Calculated properties

When Ca3Rh7Ga2 in R-3m is calculated with r2SCAN meta-GGA, the V/N is 17 Å³ per atom.

When Ti5Ru in #194 is calculated with r2SCAN meta-GGA, the V/N is 17 Å³ per atom.